Computed values

Task: estimate the DFT-PBE result for InGa₂Al₃PN₅ [Cm].
Answer: energy of mixing from InGa2Al3P6 and InGa2Al3N6 in the P1 structure 192.3 meV/atom